| Compound | System | Method | Remark | Result |
|---|---|---|---|---|
| MgCl2 surface with (10-14) orientation | reaction Mg(PF3)* + PF3(g) → Mg(PF3)2* at a top Mg atom (originally bonded to 5 Cl), surface unit cell of 1.56 nm² | rev-vdW-DF2//r²SCAN+rVV10 | not checked against measurements; a state may be metastable | ΔE of ligand uptake 0.57 eV |
| amorphous In-Ga-Zn oxide (In:Ga:Zn = 1:2:1) | Zn atom (neighbours O at 1.87, 1.93 and 1.93 Å; nearest metal Ga at 3.13 Å; 2.02 Å from the defect) at an O vacancy with two H 2.4 and 2.7 Å away (charge +1; as H2; the missing O was bonded to 1 In, 1 Ga and 1 Zn; the metals nearest to the vacant site are Ga at 2.0 Å, Zn at 2.0 Å, In at 2.9 Å, Ga at 3.1 Å and Ga at 3.2 Å) | LAK on r²SCAN geometries | not checked against measurements; a learned potential made the glass; the isotropic part lacks core polarization; this form is never the stable one in HSE06 | ⁶⁷Zn Fermi contact coupling constant 69.6 MHz; ⁶⁷Zn hyperfine tensor eigenvalue closest to zero 61.9 MHz; intermediate-magnitude ⁶⁷Zn A-tensor principal component 64.5 MHz; principal ⁶⁷Zn hyperfine coupling constant of largest magnitude 82.4 MHz |